First-principles data

Calculations on Zn$_{2}$Rh$_{4}$HfSi (space group P4/mmm) with r²SCAN yield an elastic stiffness constant C$_{33}$ of 276.3 GPa, an elastic stiffness constant C$_{44}$ of 96.34 GPa, a Poisson's ratio ν$_{H}$ in the Hill approximation of 0.323, a longitudinal acoustic velocity (polycrystalline average) of 5.439 km s⁻¹, an isotropic aggregate V$_{S}$ of 2.779 km s⁻¹ and a Θ$_{D}$ (elastic) of 385.4 K.
With HSE06, we obtain for Ga$_{6}$Ba$_{5}$ (space group P$\bar{6}$m2) (on the lattice of Ba5Al6) an elastic stiffness constant C$_{33}$ of 43.74 GPa, an elastic stiffness constant C$_{44}$ of 16.75 GPa, a Poisson's ratio ν$_{H}$ in the Hill approximation of 0.200, a longitudinal acoustic velocity (polycrystalline average) of 3.031 km s⁻¹, an isotropic aggregate V$_{S}$ of 1.856 km s⁻¹ and a Θ$_{D}$ (elastic) of 191.0 K.